Q: What does r²SCAN give for lithium hexafluorotantalate (space group No. 225)?
A: The electron band mass is 11.00 m_0.

Task: estimate the r2SCAN+U result for Mg2ZnMnO4 (space group I-42m).
Answer: principal EFG component V_zz at the O site 2.88 ×10²¹ V/m², asymmetry parameter of the electric field gradient at O 0.65, size of the O NMR quadrupolar coupling C_Q 1.78 MHz and maximum oxygen nuclear quadrupole resonance (NQR) frequency 0.500 MHz